Simulation summary

formula & functional & remark & Φ$_{m}$ of the separated electrode [eV] & unrelaxed interfacial separation energy per unit area [J/m2] \\
\hline
RuZr/a-HfO$_{2}$ & r2SCAN meta-GGA & a learned potential made the glass & 3.449 & 3.096 \\